We ran PBEsol ΔSCF on HSE06 geometries on an Al atom (bonded to 4 O at 1.75 to 1.80 Å; 2.0 Å from the defect's centre; 3.4 Å into the amorphous Al2O3 from the interface) at an O vacancy (charge +2; 1.7 Å into the amorphous Al2O3 from the interface) in a stack of Al<sub>2</sub>O<sub>3</sub>/cation-terminated In<sub>0.5</sub>Ga<sub>0.5</sub>As(001) (remark: atoms' shifts narrowly missed their lab check; one small model of the interface; the alloy is an ordered stand-in; the frozen core made Al's shifts 12% off in test molecules) and found that its Al 2p binding energy shift relative to the average inside the defect-free amorphous Al<sub>2</sub>O<sub>3</sub> is 0.95 eV, its initial-state (IS) core-level shift ΔE<sub>IS</sub> of Al 2p, with the mean binding energy inside the defect-free amorphous Al<sub>2</sub>O<sub>3</sub> taken as zero is 0.96 eV and its final-state term in ΔE<sub>B</sub>(Al 2p), taking the interior mean of the defect-free amorphous Al<sub>2</sub>O<sub>3</sub> as zero is -0.01 eV. We ran r2SCAN+rVV10 on r2SCAN geometries on one impact of a neutral 25 eV Ar atom on bare α-SiO<sub>2</sub> (quartz) (0001), siloxane-closed (incident along the normal, aimed at a point 0.1 Å from the highest Si atom, on a line that passes 1.57 Å from O at the top and 1.51 Å from O 0.1 Å below the top, slab at 0 K, at the moment of the greatest force on the projectile) (remark: not checked against measurements; one trajectory, not a mean) and found that its relative potential energy (reference: substrate at rest, projectile far from the surface) is 15.64 eV. We ran r2SCAN+rVV10 on a freestanding anatase (I41/amd) TiO<sub>2</sub> (110) slab with 12 cation layers (H<sub>2</sub>O uptake: 3 per 25 Å² per face) (remark: not checked against measurements; some molecules are loosely bound and turn easily; sensitive to the arrangement of H) and found that its percentage change from bulk in the separation of cation layers 7 and 8 (labelled from the surface whose vacuum level is higher) is -0.9 %, its percentage change from bulk in the separation of cation layers 8 and 9 (labelled from the surface whose vacuum level is higher) is 1.1 %, its percentage change from bulk in the separation of cation layers 9 and 10 (labelled from the surface whose vacuum level is higher) is -1.7 %, its percentage change from bulk in the separation of cation layers 10 and 11 (labelled from the surface whose vacuum level is higher) is 2.9 % and its percentage change from bulk in the separation of cation layers 11 and 12 (labelled from the surface whose vacuum level is higher) is -4.4 %. When the reaction SiH2I2* → SiH2I* + I* on Ni/Si-terminated NiSi(111) precovered with 1.9 acac per nm² (1.54 nm² cell, acac: acetylacetonate) is calculated with harmonic transition-state theory on RPBE//rev-vdW-DF2 (remark: any barrier to entering the layer is left out; no saddle was found on the path), the decadic logarithm of the reactive sticking coefficient at 300 °C in the absence of blocking by the layer is -10.5. When Ca on Al's site next to a vacancy of Al in wurtzite AlN (P63mc) (net spin 0 μB at charge 0 and 1 μB at charge -1) is calculated with hybrid DFT (HSE06) (remark: a lower electronic state was found; such values missed their lab check), the relaxation energy in charge state 0, from the equilibrium geometry of charge state -1 is 1.11 eV, the Huang–Rhys factor for lattice relaxation after the charge-state change -1 → 0, evaluated in charge state 0 is 17, the effective harmonic phonon energy of the q = 0 potential energy curve in the 0/-1 configuration coordinate diagram is 59 meV, the relaxation energy in charge state -1, from the equilibrium geometry of charge state 0 is 1.14 eV, the Huang–Rhys factor for lattice relaxation after the charge-state change 0 → -1, evaluated in charge state -1 is 19 and the effective harmonic phonon energy of the q = -1 potential energy curve in the 0/-1 configuration coordinate diagram is 55 meV. We ran DFT (r2SCAN) on Cl trapped at a vacancy of Si in Ni2Si (Pnma) (remark: not checked against measurements; the small cell strains the interstitial, raising its energy) and found that its log₁₀(N<sub>vac</sub>/N<sub>host</sub>) for a trapped Cl fraction of 0.5 at T = 100 °C is -59.6, its log₁₀(N<sub>vac</sub>/N<sub>host</sub>) for a trapped Cl fraction of 0.5 at T = 400 °C is -33.4 and its log₁₀(N<sub>vac</sub>/N<sub>host</sub>) for a trapped Cl fraction of 0.5 at T = 800 °C is -21.3. We ran PBEsol on HSE06 geometries on C on O's site next to Ti on Hf's site in HfZrO4 (Pc) (polar orthorhombic phase, Hf and Zr in alternate (001) planes, charge -1, spin 1/2, on the O site with 2 Hf and 1 Zr at a mean 2.11 Å, about C1 symmetry, nucleus: Ti with 1 C at 1.90 Å and 6 O at 2.06 to 2.42 Å, part of the defect, 1.9 Å from the atom with the most spin) (remark: transition-metal guests' couplings missed their lab check; this charge is never the stable one; much of the isotropic part may be the PAW potential's error; the orbital term is left out, and may be large) and found that its ⁴⁷Ti isotropic hyperfine coupling constant is 3.06 MHz. We ran DFT (r2SCAN) on a Ga atom (bonded to 4 O; 3.72 Å from the defect) at interstitial H (charge -1; as a hydroxyl; nearest metals Zn at 2.6 Å, In at 2.7 Å, In at 3.0 Å, In at 3.1 Å and In at 3.1 Å) in amorphous In-Ga-Zn-O (In:Ga:Zn = 2:1:1) (remark: such values missed their lab check; a learned potential made the glass; metals trap two of the electrons, and in HSE06 such forms are almost never as stable as charge +1; includes a lasting rearrangement of the glass; the sign means little, as η is near 1) and found that its nuclear quadrupole coupling constant C_Q of ⁷¹Ga is -10.8 MHz and its EFG asymmetry parameter η is 0.93. We ran rev-vdW-DF2 on Rh in place of one Ti atom 0.4 Å below the Si/Ti-terminated TiSi(210) surface (axes b < c < a) and found that its perpendicular height of rhodium measured from the outermost atoms of the clean surface is -0.64 Å, its Rh off-centering distance is 0.22 Å, its Rh–Si NN distance is 2.31 Å, its Rh–Ti NN distance is 2.87 Å, its Bader charge on Rh is -0.89 e and its maximum host-atom displacement is 0.12 Å. When the gas-phase protolysis ZrH2F2 + H2 → ZrH3F + HF is calculated with ωB97M-V//ωB97X-D3(BJ) (remark: this method missed its lab check on transition metals' reaction enthalpies), the enthalpy change from reactants to products at 298 K is 229.6 kJ mol⁻¹, the Gibbs free energy of the products relative to the reactants at 100 °C and 1 bar is 223.3 kJ mol⁻¹, the Gibbs free energy of the products relative to the reactants at 200 °C and 1 bar is 221.9 kJ mol⁻¹, the Gibbs free energy of the products relative to the reactants at 300 °C and 1 bar is 220.5 kJ mol⁻¹ and the Gibbs free energy of the products relative to the reactants at 400 °C and 1 bar is 219.2 kJ mol⁻¹. When an O atom (bonded to 2 Ga and 2 Zn; to 2 Ga and 1 Zn without the defect; 3.94 Å from the defect) at an O vacancy with one H 2.8 Å away (charge -1; as H on metal; the missing O was bonded to 1 Ga and 2 Zn; the metals nearest to the vacant site are Zn at 1.5 Å, Ga at 1.6 Å, Zn at 1.9 Å, Zn at 3.2 Å and Zn at 3.5 Å) in amorphous Ga-Zn-O with Ga:Zn = 1:5 is calculated with DFT (r2SCAN) (remark: such values missed their lab check; a learned potential made the glass; metals trap two of the electrons, and in HSE06 such forms are almost never as stable as charge +1), the electric quadrupole coupling constant C_Q of the O-17 nucleus is 3.12 MHz and the EFG asymmetry parameter η is 0.54. When the reaction CoCp(CO)2* → CoCp(CO)* + CO* on Co/Si-terminated CoSi(100) precovered with 2.6 N(CH3)2 per nm² (lateral cell area: 1.56 nm²) is calculated with optB88-vdW//rev-vdW-DF2 (remark: the same calculation in rev-vdW-DF2 missed its lab check on clean surfaces' barriers; no saddle, as the path falls straight to the products), the maximum energy along the proposed reaction path, relative to the gas-phase reactant is -1.62 eV. When S interstitial migration in tantalum nitride (TaN) (P-6m2) (stable site: S in place of N, N pushed out, fastest path inside the (001) plane, 1 bar partial pressure of both H<sub>2</sub>S and H<sub>2</sub>, dilute, no compound forming) is calculated with r2SCAN+rVV10 + harmonic transition-state theory on rescaled r2SCAN geometries and vibrations (remark: not checked against measurements; the small cell strains the interstitial, raising its energy; the small cell strains the saddle, raising its energy; a lower path may have been missed), the log₁₀ of the permeability Φ (atoms m⁻¹ s⁻¹) at 100 °C is -139.7, the log₁₀ of the permeability Φ (atoms m⁻¹ s⁻¹) at 400 °C is -68.7 and the log₁₀ of the permeability Φ (atoms m⁻¹ s⁻¹) at 800 °C is -35.7. We ran rev-vdW-DF2 on the band of the O-H stretch of hydrogen-bonded OH bonded to Al and In (one mode per cell) at the reacting site before the step O-H* + O-AlCl2* → (O)2AlCl* + HCl (earlier: AlCl3 monomer binds at O-H and loses Cl as HCl) on amorphous InGaZnO4 with 6.9 OH per nm² (1.2 nm² cell) (remark: one small patch, and a learned potential made the glass; other bonds also changed, which the equation doesn't show) and found that its bond length averaged over the stretching bonds is 1.012 Å. We ran DD-PBE0 on HSE06 geometries on a defect pair of Hf-site Nb and the F interstitial (Nb<sub>Hf</sub>–F<sub>i</sub>) in monoclinic HfO<sub>2</sub> (P2<sub>1</sub>/c) (charge -2, spin 1, about C1 symmetry, nucleus: Hf with 7 O at 2.07 to 2.23 Å, 3.47 Å from the atom with the most spin) (remark: hardly checked against measurements for such a metal; the isotropic part lacks core polarization) and found that its isotropic component of the ¹⁷⁷Hf hyperfine tensor is 6.33 MHz and its axial part (A∥ − A<sub>iso</sub>)/2 of the ¹⁷⁷Hf hyperfine tensor is 0.22 MHz. We ran DFT (r2SCAN) on a CsCl-type NiAl bicrystal with W-for-Al substitution at its Σ5 (210)[001] symmetric tilt boundary (solute coverage of 5.45 nm⁻²) and found that its shortest W-Ni contact is 2.54 Å, its shortest W-Al contact is 2.77 Å, its shortest W-W contact is 2.86 Å, its net Bader charge of the W solute atom is -0.08 e and its segregation-induced normal expansion of the grain boundary, relative to the undecorated boundary is -0.03 Å.